Formula & System & Functional & Remark & Result \\
\hline
OH-terminated α-cristobalite SiO₂(101) bearing 4.9 single Si–OH groups per square nanometer & surface O atom (bonded to H and Si, and to Ru of the adsorbate; 0.1 Å above the adsorbate-free surface's top heavy atom) beside the adsorbed product of the step O-Ru(EtCp)* + H2O + H2O → O-Ru(OH)* + EtCpH + H2O (earlier: Ru(EtCp)(dmpd) binds at O-H and loses dmpd as Hdmpd; dmpd = 2,4-dimethylpentadienyl), coverage = 0.61/nm2 & PBEsol ΔSCF on r²SCAN+rVV10 geometries & its lab check passed, but had no case like this; the product may have lower forms & BE(O 1s) relative to E_vac of the surface prior to adsorption (single-line experimental calibration) 539.14 eV; O 1s chemical shift referenced to the substrate's own O 1s line 1.20 eV \\
a-Ta₂O₅ (4.7 OH/nm²) & surface O atom (bonded to 2 Ta, and to Al of the adsorbate; 2.5 Å below the adsorbate-free surface's top heavy atom) beside the adsorbed product of the step O-H* + O-AlMe2* → (O)2AlMe* + CH4 (earlier: AlMe3 monomer binds at O-H and loses Me as CH4), coverage = 0.79/nm2 & HSE06 ΔSCF on r²SCAN+rVV10 geometries & its lab check passed, but had no case like this; one small patch, and a learned potential made the glass; the surface is metastable, as it has a lower form; the product may have lower forms & BE(O 1s) relative to E_vac of the surface prior to adsorption (single-line experimental calibration) 536.07 eV; O 1s chemical shift referenced to the substrate's own O 1s line 0.75 eV \\
pristine (101̄0)-oriented slab of wurtzite-phase ZnO & O atom (bonded to H and C, and to Zn of the surface; donating an H bond to O) of intact adsorbed MeOH, coverage = 0.75/nm2 & HSE06 ΔSCF on r²SCAN+rVV10 geometries & - & BE(O 1s) relative to E_vac of the surface prior to adsorption (single-line experimental calibration) 538.08 eV; O 1s chemical shift referenced to the substrate's own O 1s line 2.71 eV \\
hydroxylated monoclinic HfO2(-111), with 2.3 terminal OH, 2.3 bridging OH and 2.3 H2O per nm² & surface O atom (bonded to H and Hf, and to Al of the adsorbate; level with the adsorbate-free surface's top heavy atom) beside the adsorbed product of the step O-H* + AlMe2(OiPr) → O-AlMe(OiPr)* + CH4, coverage 0.76 per nm² & HSE06 ΔSCF on r²SCAN+rVV10 geometries & its lab check passed, but had no case like this; the product may have lower forms & BE(O 1s) relative to E_vac of the surface prior to adsorption (single-line experimental calibration) 537.04 eV; O 1s chemical shift referenced to the substrate's own O 1s line 2.31 eV \\
bare amorphous Al2O3 & surface O atom (bonded to H and 2 Al; level with the adsorbate-free surface's top heavy atom) beside reacted HBr (split into Br (on Al) and H (on O)), coverage 0.90 per nm² & HSE06 ΔSCF on r²SCAN+rVV10 geometries & its lab check passed, but had no case like this; one small patch, and a learned potential made the glass; other products may be lower & BE(O 1s) relative to E_vac of the surface prior to adsorption (single-line experimental calibration) 538.96 eV; O 1s chemical shift referenced to the substrate's own O 1s line 2.13 eV \\
hydroxylated monoclinic ZrO2(-111), with 4.5 bridging OH per nm² & surface O atom (bonded to H and Zr, and to Si of the adsorbate; 0.9 Å above the adsorbate-free surface's top heavy atom) beside intact adsorbed SiCl4, coverage 0.75 per nm² & HSE06 ΔSCF on r²SCAN+rVV10 geometries & its lab check passed, but had no case like this; partly dissociated, with a bond stretched by over 18%; a bond of the surface opens & BE(O 1s) relative to E_vac of the surface prior to adsorption (single-line experimental calibration) 537.27 eV; O 1s chemical shift referenced to the substrate's own O 1s line 2.64 eV \\
(0001) face of GaN with three quarters of its outermost gallium atoms bound to OH and the remainder to H₂O & surface O atom (bonded to H and Ga; accepting an H bond from N, donating an H bond to O; level with the adsorbate-free surface's top heavy atom) beside reacted SiMe3(NMe2) (turned into C5H16NSi (with H from the slab, with no bond to the surface)), coverage = 0.95/nm2 & r²SCAN ΔSCF on r²SCAN+rVV10 geometries & its lab check passed, but had no case like this; the slab has an unscreened polarization field; the surface is metastable, as it has a lower form; the slab's own field lowers the top's lines by roughly 0.2 eV against the substrate's; other products may be lower & BE(O 1s) relative to E_vac of the surface prior to adsorption (single-line experimental calibration) 535.97 eV \\
a-InGaZnO₄ (6.9 OH/nm²) & O atom (in C7H12NOZr; bonded to H and Zr) of the adsorbed product of the step O-Zr(C5H5)(NMe2)2* + H2O → O-Zr(C5H5)(NMe2)(OH)* + HNMe2 (earlier: ZrCp(NMe2)3 binds at O-H and loses NMe2 as HNMe2), coverage = 0.86/nm2 & HSE06 ΔSCF on r²SCAN+rVV10 geometries & its lab check passed, but had no case like this; one small patch, and a learned potential made the glass; the surface is metastable, as it has a lower form; the product may have lower forms & BE(O 1s) relative to E_vac of the surface prior to adsorption (single-line experimental calibration) 535.69 eV; O 1s chemical shift referenced to the substrate's own O 1s line 1.15 eV \\
β-Si3N4(0001) with 6.0 OH and 6.0 NH per nm² & surface O atom (bonded to H and Si, and to Al of the adsorbate; donating an H bond to N; 0.1 Å below the adsorbate-free surface's top heavy atom) beside intact adsorbed AlMe3, coverage 0.67 per nm² & r²SCAN ΔSCF on r²SCAN+rVV10 geometries & its lab check passed, but had no case like this; the surface is metastable, as it has a lower form & BE(O 1s) relative to E_vac of the surface prior to adsorption (single-line experimental calibration) 538.46 eV \\
bare rutile TiO2(110) & surface O atom (bonded to H and 2 Ti; donating an H bond to N; level with the adsorbate-free surface's top heavy atom) beside the adsorbed product of the step N2H4 → NHNH2* + H* (N2H4 dissociates at a bond to H), coverage 0.87 per nm² & PBEsol ΔSCF on r²SCAN+rVV10 geometries & the product may have lower forms & BE(O 1s) relative to E_vac of the surface prior to adsorption (single-line experimental calibration) 537.05 eV; O 1s chemical shift referenced to the substrate's own O 1s line 0.94 eV \\
β-Ga₂O₃ (010) surface without adsorbates & surface O atom (bonded to 2 Ga, and to Hf of the adsorbate; 0.1 Å below the adsorbate-free surface's top heavy atom; one of 2 alike) beside reacted HfCl4 (split into Cl3Hf (on Ga and O) and Cl (on Ga)), coverage = 0.73/nm2 & HSE06 ΔSCF on r²SCAN+rVV10 geometries & its lab check passed, but had no case like this; the surface is metastable, as it has a lower form; other products may be lower & BE(O 1s) relative to E_vac of the surface prior to adsorption (single-line experimental calibration) 536.01 eV; O 1s chemical shift referenced to the substrate's own O 1s line -0.28 eV \\
amorphous SiO₂ sandwiched between TiN(001) electrodes with 1.7 additional O atoms/nm² & O atom (bonded to 2 Si at 1.68 to 1.71 Å and 1 Ti at 2.54 Å; 2.3 Å from the defect's centre; 2.3 Å into the amorphous SiO2 from the electrode's outer plane) at an O vacancy (2.0 Å into the amorphous SiO2 from the electrode's outer plane) in a stack & r²SCAN ΔSCF & atoms' shifts narrowly missed their lab check; one small model of the interface; the oxide's binding energies are probably too high & O 1s core-electron binding energy (CEBE) from the Fermi level, with one-line calibration to experiment 532.53 eV \\
bare Co(0001) & O atom (bonded to 3 Co of the surface) of the adsorbed product of the step OH* → O* + H* (earlier: OH is adsorbed alone), coverage 1.19 per nm² & r²SCAN ΔSCF on r²SCAN+rVV10 geometries & the product may have lower forms & O 1s core-level binding energy (CLBE, Fermi-level reference, aligned to one measured peak) 529.10 eV \\
bare MgO(100) surface & surface O atom (bonded to 5 Mg, and to Ga of the adsorbate; 0.2 Å above the adsorbate-free surface's top heavy atom) beside intact adsorbed GaEt3, coverage = 0.71/nm2 & PBEsol ΔSCF on r²SCAN+rVV10 geometries & its lab check passed, but had no case like this & BE(O 1s) relative to E_vac of the surface prior to adsorption (single-line experimental calibration) 534.48 eV; O 1s chemical shift referenced to the substrate's own O 1s line 0.44 eV \\
TiN(001)/a-Al₂O₃/TiN(001) stack & O atom (bonded to 3 Al at 1.73 to 1.82 Å; 2.7 Å from the defect's centre; 3.8 Å into the amorphous Al2O3 from the electrode's outer plane) at interstitial O (1.9 Å into the amorphous Al2O3 from the electrode's outer plane) in a stack & LAK ΔSCF on r²SCAN geometries & atoms' shifts narrowly missed their lab check; one small model of the interface; the stack has a lower, rebuilt form; includes a wider rearrangement of the stack; the oxide's binding energies are probably too high & O 1s core-electron binding energy (CEBE) from the Fermi level, with one-line calibration to experiment 532.68 eV \\
pristine hexagonal La₂O₃(0001) & surface O atom (bonded to 4 La; 1.1 Å below the adsorbate-free surface's top heavy atom) beside reacted H2S (split into SH (on La) and H (on O)), coverage = 0.83/nm2 & HSE06 ΔSCF on r²SCAN+rVV10 geometries & its lab check passed, but had no case like this; other products may be lower; a little less sure, as it converged slowly & BE(O 1s) relative to E_vac of the surface prior to adsorption (single-line experimental calibration) 532.85 eV \\